First-principles data

HSE06+SOC gives hole carriers in monoclinic Ba2SrB2S6 (space group C2/m) a Seebeck coefficient at 600 K (doping 1e+18 per cm³) of 654 μV/K, a Seebeck coefficient at 600 K (doping 1e+19 per cm³) of 456 μV/K, a Seebeck coefficient at 600 K (doping 1e+20 per cm³) of 262 μV/K and a Seebeck coefficient at 600 K (doping 1e+21 per cm³) of 95 μV/K.

r2SCAN+rVV10 predicts that monoclinic FeSb2Se4 (space group C2/m) (absolute temperature 300 K) has a frequency below which heat is carried (50%) of 34 cm-1 and a frequency below which heat is carried (90%) of 104 cm-1.